Computed values

compound & symmetry & system & method & least plasma energy over polarisations [eV] & ratio of the second-greatest to the greatest of the three principal plasma energies & width of the clear window above the lowest plasmon [eV] & reflectance at 633 nm [%] & plasmonic quality −ε1/ε2 at 633 nm & lightness L* \\
\hline
BaHf3S6 & C2/m & wavelength: 633, thickness: 10 & DFT-PBEsol & 0.86 & 0.99 & 0.71 & 17 & 0.00 & 58 \\